Formula	Space group	System	Functional	Energy quantum of the softest of the three localised hydrogen vibrations with the host held fixed [meV]	Intermediate ħω of the three localized H modes in a rigid host lattice [meV]	Highest vibrational mode energy ħω of H (host atoms fixed) [meV]
HfB2	P6/mmm	V_Hf–H complex, H in 1-fold B coordination	DFT (r2SCAN)	129	144	183